Simulation summary

the decomposition of surface-bound CH3C(CH2)NC to surface-bound CH3C(CH)NC and hydrogen adatom on Ni(111) was studied in RPBE//rev-vdW-DF2 (remark: not checked against measurements), where its ΔE_rxn (species adsorbed separately) equals -0.22 eV.

Within ωB97M-V//r2SCAN+rVV10, the reaction O-H* + HfCl4 → O-HfCl3* + HCl at a full inhibitor layer of pyridine (bound by pyridine + H* → C5H6N*; 1.4 per nm²) on amorphous TiO2 with 4.1 OH per 100 Å² of surface (surface cell area 1.46 nm²) (remark: not checked against measurements; includes a rearrangement of the surface; one patch of a glass that a learned potential made; the reference layer relaxed to a lower form) is found to have an overall energy change of reaction from isolated reactants to isolated products of -0.48 eV.

Al(CH3)2Br* → Al(CH3)Br* + CH3* on Al-terminated γ-TiAl(110) was studied in RPBE//rev-vdW-DF2 (remark: this method puts whole depositions too far uphill), where its ΔE_rxn (species adsorbed separately) equals -0.15 eV.

Within rev-vdW-DF2, surface dissociation of adsorbed O2 to 2 adsorbed O atoms on the silicon-terminated (110) facet of Mo3Si (remark: not checked against measurements) is found to have a ΔE_rxn (species adsorbed separately) of -3.67 eV.

The reaction Si-N + NH3 → Si-NH2 + H-N of one molecule with one Si-N bond in a-SiN:H ([H] = 20 at.%, cell composition Si44N62H26) (attack on Si bonded to 4 N, cleaving one typical 1.71 Å bond to N that links 3 Si, at 111° and 131° to that bond) was studied in rev-vdW-DF2 on r2SCAN+rVV10 geometries (remark: the same calculation in r2SCAN+rVV10 missed its lab check on reaction energies; the glass is a bond-switching model; other bonds change too; the attacked bond doesn't fully break), where its net reaction energy E_rxn (reference: molecule in vacuum and empty glass matrix, negative values favorable) equals 2.26 eV.

Within optB88-vdW//rev-vdW-DF2, the reaction AlH(CH3)2I* → AlH(CH3)I* + CH3* on Al-terminated θ-CuAl2(001) (remark: this method puts whole depositions too far uphill) is found to have a ΔE_rxn (species adsorbed separately) of -0.13 eV.

Within optB88-vdW//rev-vdW-DF2, the decomposition of surface-bound CH3C(O)2CHC(CH)O to surface-bound CH3C(O)2CHC(C)O and hydrogen adatom on Ru(10-11) (remark: not checked against measurements) is found to have a ΔE_rxn (species adsorbed separately) of -0.42 eV.

the decomposition of surface-bound BCl3 to surface-bound BCl2 and chlorine adatom on Mo(111) was studied in r2SCAN+rVV10//rev-vdW-DF2 (remark: not checked against measurements), where its ΔE_rxn (species adsorbed separately) equals -0.54 eV.

Within optB88-vdW//rev-vdW-DF2, the reaction Mo((CH3)3CN)2(N(CH3)2)(NH2)* → Mo((CH3)3CN)2(N(CH3)2)* + NH2* on Mo/N-terminated β-Mo2N(001) (remark: this method puts whole depositions too far uphill; the program warned about an electronic state) is found to have a ΔE_rxn (species adsorbed separately) of 0.58 eV.

Within r2SCAN+rVV10, the etch step (*Si)2(*SiCl)SiCl → the surface without it + SiCl2(g) (SiCl2 leaving, with its neighbour's Cl) on silicon (100)-(2×1) with a single chlorine on each dimer atom (1.18 nm² supercell) (remark: not checked against measurements) is found to have a reaction energy to the separated products, at the best site found of 5.61 eV.

The reaction SiH(NMe2)3 → SiH(NMe2)2* + NMe2* (SiH(NMe2)3 = tris(dimethylamino)silane) on W (110), bare (surface cell area 1.13 nm²) was studied in rev-vdW-DF2//r2SCAN+rVV10 (remark: not checked against measurements), where its reaction energy with the products still adsorbed, referenced to the separated reactants equals -2.99 eV.

the reaction Al(N(CH3)2)2* + RhCl(CO)2* → Al(N(CH3)2)2Cl* + Rh(CO)2* on Al/Rh-terminated RhAl(110) was studied in r2SCAN+rVV10//rev-vdW-DF2 (remark: this method puts whole depositions too far uphill), where its ΔE_rxn (species adsorbed separately) equals -0.91 eV.